Simulation summary

Formula & Method & Remark & Energy of formation from CH$_4$(g), H$_2$O(g), SiH$_4$(g) and H$_2$(g) [eV] \\
\hline
SiH2OCH3 adsorbed on Si-terminated NbSi2(10-12) & RPBE//rev-vdW-DF2 & the same calculation in rev-vdW-DF2 missed its lab check; the surface itself rearranges & 0.34 \\